Zn-Si co-doped wurtzite AlN with 8.33% Zn and 8.33% Si on the cation sites ((0001) layer biaxially strained by +2%, one quasi-random Al$_{40}$Zn$_{4}$Si$_{4}$N$_{48}$ structure, one polar domain) was studied in r2SCAN+rVV10 (remark: not checked against measurements), where its elastic constant C11 equals 359 GPa, its elastic constant C12 equals 110 GPa, its elastic constant C13 equals 105 GPa, its elastic constant C33 equals 324 GPa and its elastic constant C44 equals 122 GPa.
wurtzite AlN doped with Sc (16.7% of all cation sites), with the dopants restricted to alternating c-planes (Al$_{40}$Sc$_{8}$N$_{48}$ supercell, zero stress, monodomain) was studied in GGA-PBEsol, where its elastic constant C11 equals 330 GPa, its elastic constant C12 equals 139 GPa, its elastic constant C13 equals 122 GPa, its elastic constant C33 equals 273 GPa and its elastic constant C44 equals 98 GPa.
wurtzite Al$_{0.67}$Sc$_{0.33}$N in which Hf replaces 4.17% of the cations and C replaces 4.17% of the anions (zero pressure, one Al$_{30}$Sc$_{16}$Hf$_{2}$C$_{2}$N$_{46}$ SQS, single-domain state) was studied in r²SCAN (remark: not checked against measurements), where its elastic constant C11 equals 305 GPa, its elastic constant C12 equals 152 GPa, its elastic constant C13 equals 130 GPa, its elastic constant C33 equals 196 GPa and its elastic constant C44 equals 107 GPa.
polar orthorhombic Hf$_{0.5}$Zr$_{0.5}$O$_{2}$ (space group 29) with cation-site Al at 6.25% and compensating O vacancies on 1.56% of the O sublattice (coherently strained (111) film, -1% biaxial, disorder represented by one Hf$_{15}$Zr$_{15}$Al$_{2}$O$_{63}$ quasirandom cell, single ferroelectric domain, 1-axis long, 3-axis parallel to the fluorite-referenced polarization) was studied in r²SCAN (remark: not checked against measurements), where its elastic constant C11 equals 336 GPa, its elastic constant C22 equals 402 GPa, its elastic constant C33 equals 405 GPa, its elastic constant C23 equals 136 GPa, its elastic constant C13 equals 106 GPa and its elastic constant C12 equals 134 GPa.
Within r2SCAN+rVV10, wurtzite AlN with Ca on 8.33% of the cation sites and Zr on 8.33% of the cation sites ((0001) film at -1% biaxial strain, one quasi-random Al40Ca4Zr4N48 cell, single domain) (remark: not checked against measurements) is found to have an elastic constant C11 of 339 GPa, an elastic constant C12 of 149 GPa, an elastic constant C13 of 120 GPa, an elastic constant C33 of 312 GPa and an elastic constant C44 of 94 GPa.
Within r²SCAN, columnar-ordered Mg-substituted wurtzite ZnO (Mg on 50% of cation sites, filled columns parallel to the c axis) (Zn$_{24}$Mg$_{24}$O$_{48}$ supercell, zero stress, monodomain) (remark: not checked against measurements) is found to have an elastic constant C11 of 206 GPa, an elastic constant C12 of 115 GPa, an elastic constant C13 of 102 GPa, an elastic constant C33 of 185 GPa and an elastic constant C44 of 47 GPa.
polar orthorhombic (Pca21) Hf0.5Zr0.5O2 with Sr on 3.12% of the cation sites and compensating vacancies on 1.56% of the O sites ((001) film at +3% biaxial strain, one quasi-random Zr16Hf15SrO63 cell, single domain, axis 1 the long one and 3 along the polarization as counted from fluorite) was studied in r2SCAN+rVV10 (remark: not checked against measurements), where its elastic constant C11 equals 111 GPa, its elastic constant C22 equals 319 GPa, its elastic constant C33 equals 315 GPa, its elastic constant C23 equals 87 GPa, its elastic constant C13 equals 26 GPa and its elastic constant C12 equals 5 GPa.
Within HSE, wurtzite Ga0.75Sc0.25N with In on 16.7% of the cation sites (stress-free, one quasi-random Ga28Sc12In8N48 cell, single domain) (remark: not checked against measurements) is found to have an elastic constant C11 of 284 GPa, an elastic constant C12 of 132 GPa, an elastic constant C13 of 115 GPa, an elastic constant C33 of 254 GPa and an elastic constant C44 of 76 GPa.
polar orthorhombic ZrO$_{2}$ (space group 29) with cation-site Ga at 6.25% and compensating O vacancies on 1.56% of the O sublattice (coherently strained (111) film, +1% biaxial, disorder represented by one Zr$_{30}$Ga$_{2}$O$_{63}$ quasirandom cell, single ferroelectric domain, 1-axis long, 3-axis parallel to the fluorite-referenced polarization) was studied in DFT-LDA (remark: not checked against measurements), where its elastic constant C11 equals 326 GPa, its elastic constant C22 equals 378 GPa, its elastic constant C33 equals 384 GPa, its elastic constant C23 equals 132 GPa, its elastic constant C13 equals 109 GPa and its elastic constant C12 equals 136 GPa.
polar orthorhombic (Pca21) Hf0.5Zr0.5O2 with Al on 6.25% of the cation sites and compensating vacancies on 1.56% of the O sites (stress-free, one quasi-random Hf15Zr15Al2O63 cell, single domain, axis 1 the long one and 3 along the polarization as counted from fluorite) was studied in DFT-LDA (remark: not checked against measurements), where its elastic constant C11 equals 357 GPa, its elastic constant C22 equals 398 GPa, its elastic constant C33 equals 399 GPa, its elastic constant C23 equals 138 GPa, its elastic constant C13 equals 115 GPa and its elastic constant C12 equals 147 GPa.
Within GGA-PBEsol, Dy-substituted wurtzite AlN (25% cation-site substitution) (zero pressure, one Al$_{36}$Dy$_{12}$N$_{48}$ SQS, single-domain state) (remark: not checked against measurements) is found to have an elastic constant C11 of 271 GPa, an elastic constant C12 of 130 GPa, an elastic constant C13 of 117 GPa, an elastic constant C33 of 246 GPa and an elastic constant C44 of 79 GPa.
Within r²SCAN, B-substituted wurtzite GaN (4.17% cation-site substitution) ((0001) layer biaxially strained by +3%, one quasi-random Ga$_{46}$B$_{2}$N$_{48}$ structure, one polar domain) (remark: not checked against measurements) is found to have an elastic constant C11 of 312 GPa, an elastic constant C12 of 88 GPa, an elastic constant C13 of 85 GPa, an elastic constant C33 of 351 GPa and an elastic constant C44 of 103 GPa.
wurtzite AlN with Mg on 8.33% of the cation sites and Ti on 8.33% of the cation sites ((0001) film at -3% biaxial strain, one quasi-random Al40Mg4Ti4N48 cell, single domain) was studied in DFT-LDA (remark: not checked against measurements), where its elastic constant C11 equals 403 GPa, its elastic constant C12 equals 184 GPa, its elastic constant C13 equals 128 GPa, its elastic constant C33 equals 386 GPa and its elastic constant C44 equals 89 GPa.
wurtzite GaN with Li on 8.33% of the cation sites and P on 8.33% of the cation sites (stress-free, one quasi-random Ga40Li4P4N48 cell, single domain) was studied in DFT-LDA (remark: not checked against measurements), where its elastic constant C11 equals 317 GPa, its elastic constant C12 equals 120 GPa, its elastic constant C13 equals 92 GPa, its elastic constant C33 equals 325 GPa and its elastic constant C44 equals 84 GPa.
Ga-substituted wurtzite Al$_{0.83}$Sc$_{0.17}$N (8.33% cation-site substitution) (zero pressure, one Al$_{36}$Sc$_{8}$Ga$_{4}$N$_{48}$ SQS, single-domain state) was studied in HSE (remark: not checked against measurements), where its elastic constant C11 equals 350 GPa, its elastic constant C12 equals 145 GPa, its elastic constant C13 equals 124 GPa, its elastic constant C33 equals 290 GPa and its elastic constant C44 equals 108 GPa.
Sr-Zr co-doped wurtzite AlN with 8.33% Sr and 8.33% Zr on the cation sites (zero pressure, one Al$_{40}$Sr$_{4}$Zr$_{4}$N$_{48}$ SQS, single-domain state) was studied in r2SCAN+rVV10 (remark: not checked against measurements), where its elastic constant C11 equals 314 GPa, its elastic constant C12 equals 134 GPa, its elastic constant C13 equals 112 GPa, its elastic constant C33 equals 295 GPa and its elastic constant C44 equals 93 GPa.
Within r²SCAN, Pca21-phase Hf$_{0.5}$Zr$_{0.5}$O$_{2}$ doped with 3.12% Al and 3.12% Y (cation-site basis) and containing 1.56% compensating O vacancies (O-site basis) (stress-free, one Hf$_{15}$Zr$_{15}$AlYO$_{63}$ SQS, monodomain, 1 = long axis, 3 = polarization direction with fluorite as the nonpolar reference) (remark: not checked against measurements) is found to have an elastic constant C11 of 325 GPa, an elastic constant C22 of 386 GPa, an elastic constant C33 of 388 GPa, an elastic constant C23 of 128 GPa, an elastic constant C13 of 97 GPa and an elastic constant C12 of 127 GPa.
B-La co-doped wurtzite AlN with 4.17% B and 4.17% La on the cation sites (zero pressure, one Al$_{44}$B$_{2}$La$_{2}$N$_{48}$ SQS, single-domain state) was studied in r2SCAN+rVV10 (remark: not checked against measurements), where its elastic constant C11 equals 369 GPa, its elastic constant C12 equals 140 GPa, its elastic constant C13 equals 111 GPa, its elastic constant C33 equals 366 GPa and its elastic constant C44 equals 108 GPa.
polar orthorhombic (Pca21) Hf0.25Zr0.75O2 with Ca on 3.12% of the cation sites and compensating vacancies on 1.56% of the O sites (stress-free, one quasi-random Zr24Hf7CaO63 cell, single domain, axis 1 the long one and 3 along the polarization as counted from fluorite) was studied in r²SCAN (remark: not checked against measurements), where its elastic constant C11 equals 349 GPa, its elastic constant C22 equals 379 GPa, its elastic constant C33 equals 379 GPa, its elastic constant C23 equals 126 GPa, its elastic constant C13 equals 106 GPa and its elastic constant C12 equals 136 GPa.
Within GGA-PBEsol, Fe-substituted wurtzite GaN (8.33% cation-site substitution) (zero pressure, one Ga$_{44}$Fe$_{4}$N$_{48}$ SQS, single-domain state) (remark: not checked against measurements; the gap is narrow, which makes responses unsure) is found to have an elastic constant C11 of 331 GPa, an elastic constant C12 of 130 GPa, an elastic constant C13 of 99 GPa, an elastic constant C33 of 366 GPa and an elastic constant C44 of 86 GPa.
Within HSE, wurtzite GaN with Li on 12.5% of the cation sites and Ti on 25% of the cation sites (stress-free, one quasi-random Ga30Ti12Li6N48 cell, single domain) (remark: not checked against measurements) is found to have an elastic constant C11 of 282 GPa, an elastic constant C12 of 122 GPa, an elastic constant C13 of 101 GPa, an elastic constant C33 of 234 GPa and an elastic constant C44 of 81 GPa.
Within r²SCAN, polar orthorhombic (Pca21) HfO2 with Ti on 18.8% of the cation sites (stress-free, one quasi-random Hf26Ti6O64 cell, single domain, axis 1 the long one and 3 along the polarization as counted from fluorite) (remark: not checked against measurements) is found to have an elastic constant C11 of 150 GPa, an elastic constant C22 of 356 GPa, an elastic constant C33 of 349 GPa, an elastic constant C23 of 87 GPa, an elastic constant C13 of -1 GPa and an elastic constant C12 of 37 GPa.
Zn-Hf co-doped wurtzite GaN with 16.7% Zn and 16.7% Hf on the cation sites ((0001) layer biaxially strained by +2%, one quasi-random Ga$_{32}$Zn$_{8}$Hf$_{8}$N$_{48}$ structure, one polar domain) was studied in DFT-LDA (remark: not checked against measurements), where its elastic constant C11 equals 280 GPa, its elastic constant C12 equals 122 GPa, its elastic constant C13 equals 112 GPa, its elastic constant C33 equals 233 GPa and its elastic constant C44 equals 82 GPa.
Within r²SCAN, polar orthorhombic ZrO$_{2}$ (space group 29) with cation-site Ba at 6.25% and compensating O vacancies on 3.12% of the O sublattice (stress-free, one Zr$_{30}$Ba$_{2}$O$_{62}$ SQS, monodomain, 1 = long axis, 3 = polarization direction with fluorite as the nonpolar reference) (remark: not checked against measurements) is found to have an elastic constant C11 of 313 GPa, an elastic constant C22 of 308 GPa, an elastic constant C33 of 326 GPa, an elastic constant C23 of 101 GPa, an elastic constant C13 of 90 GPa and an elastic constant C12 of 110 GPa.
polar orthorhombic (Pca21) HfO2 with Al on 3.12% of the cation sites and Nb on 3.12% of the cation sites (stress-free, one quasi-random Hf30AlNbO64 cell, single domain, axis 1 the long one and 3 along the polarization as counted from fluorite) was studied in r²SCAN (remark: not checked against measurements), where its elastic constant C11 equals 349 GPa, its elastic constant C22 equals 406 GPa, its elastic constant C33 equals 407 GPa, its elastic constant C23 equals 131 GPa, its elastic constant C13 equals 98 GPa and its elastic constant C12 equals 130 GPa.
Within r2SCAN+rVV10, wurtzite GaN with Sc on 25% of the cation sites, with the dopants filling adjacent basal planes in turn (stress-free, Ga36Sc12N48 cell, single domain) (remark: not checked against measurements) is found to have an elastic constant C11 of 312 GPa, an elastic constant C12 of 123 GPa, an elastic constant C13 of 109 GPa, an elastic constant C33 of 322 GPa and an elastic constant C44 of 53 GPa.
wurtzite AlN with Sc on 50% of the cation sites, with the dopants filling whole columns along c (stress-free, Al24Sc24N48 cell, single domain) was studied in r²SCAN, where its elastic constant C11 equals 287 GPa, its elastic constant C12 equals 157 GPa, its elastic constant C13 equals 136 GPa, its elastic constant C33 equals 145 GPa and its elastic constant C44 equals 108 GPa.
Within r²SCAN, wurtzite GaN with Ca on 16.7% of the cation sites and Nb on 8.33% of the cation sites (stress-free, one quasi-random Ga36Ca8Nb4N48 cell, single domain) (remark: not checked against measurements) is found to have an elastic constant C11 of 259 GPa, an elastic constant C12 of 119 GPa, an elastic constant C13 of 103 GPa, an elastic constant C33 of 249 GPa and an elastic constant C44 of 67 GPa.
Within r2SCAN+rVV10, wurtzite AlN with Sr on 12.5% of the cation sites and Sn on 12.5% of the cation sites (stress-free, one quasi-random Al36Sr6Sn6N48 cell, single domain) (remark: not checked against measurements) is found to have an elastic constant C11 of 290 GPa, an elastic constant C12 of 122 GPa, an elastic constant C13 of 99 GPa, an elastic constant C33 of 290 GPa and an elastic constant C44 of 82 GPa.
Within r2SCAN+rVV10, Te-alloyed polar Pca2₁ Hf$_{0.5}$Zr$_{0.5}$O$_{2}$ with Te on 3.12% of cation sites (stress-free, one Zr$_{16}$Hf$_{15}$TeO$_{64}$ SQS, monodomain, 1 = long axis, 3 = polarization direction with fluorite as the nonpolar reference) (remark: not checked against measurements) is found to have an elastic constant C11 of 384 GPa, an elastic constant C22 of 391 GPa, an elastic constant C33 of 380 GPa, an elastic constant C23 of 128 GPa, an elastic constant C13 of 115 GPa and an elastic constant C12 of 152 GPa.
polar orthorhombic HfO$_{2}$ (space group 29) with cation-site Sc at 6.25% and compensating O vacancies on 1.56% of the O sublattice (coherently strained (111) film, -1% biaxial, disorder represented by one Hf$_{30}$Sc$_{2}$O$_{63}$ quasirandom cell, single ferroelectric domain, 1-axis long, 3-axis parallel to the fluorite-referenced polarization) was studied in r2SCAN+rVV10 (remark: not checked against measurements), where its elastic constant C11 equals 422 GPa, its elastic constant C22 equals 413 GPa, its elastic constant C33 equals 411 GPa, its elastic constant C23 equals 140 GPa, its elastic constant C13 equals 132 GPa and its elastic constant C12 equals 171 GPa.
Within r²SCAN, polar orthorhombic Hf$_{0.5}$Zr$_{0.5}$O$_{2}$ (space group 29) with cation-site Mg at 3.12% and compensating O vacancies on 1.56% of the O sublattice (stress-free, one Zr$_{16}$Hf$_{15}$MgO$_{63}$ SQS, monodomain, 1 = long axis, 3 = polarization direction with fluorite as the nonpolar reference) (remark: not checked against measurements) is found to have an elastic constant C11 of 351 GPa, an elastic constant C22 of 388 GPa, an elastic constant C33 of 391 GPa, an elastic constant C23 of 127 GPa, an elastic constant C13 of 103 GPa and an elastic constant C12 of 133 GPa.